Crystal & Symmetry & Method & Remark & Formation energy per atom [eV per atom] \\
\hline
intermetallic Zr₅AlSn₃ & P6₃/mcm, no. 193 & r²SCAN & - & -0.7 \\
BiTaN₂S & P6̄m2, no. 187 & LAK & doubtful: it includes the strain energy of another functional's geometry & -0.4 \\
Pb₂Si₂GeC₃ & Fmm2, no. 42 & GGA-PBEsol & - & 0.8 \\
TiTa2VO8 & P2/m & r²SCAN & doubtful: it includes the strain energy of another functional's geometry & -3.0 \\
LaLuTaAsO8 & Cm & MACE-MPA-0 (machine-learned potential) & - & -2.9 \\
Lu₃ScS₄ (lutetium scandium sulfide) & Pm3̄m, no. 221 & MACE-MPA-0 (machine-learned potential) & - & -1.9 \\
MgHgSeTe & R3m, no. 160 & DFT-LDA & doubtful: it includes the strain energy of another functional's geometry & -0.6 \\
Li₂TaNbO₆ (lithium tantalum niobium oxide) & R3̄, no. 148 & GGA-PBE & doubtful: it includes the strain energy of another functional's geometry & -2.7 \\